Simulation summary

Task: estimate the GGA-PBE result for CuAgBrI [No. 160] (remark: doubtful).
Answer: mean distance between the copper site and the 6 closest atoms 3.195 angstrom

Task: estimate the GGA-PBEsol result for InCuBr3 [No. 14].
Answer: mean distance between the copper site and the 6 closest atoms 2.643 angstrom

Q: What does GGA-PBEsol give for Cu5Zn2O7 [No. 12]?
A: The mean distance between the copper site and the 6 closest atoms is 2.101 angstrom.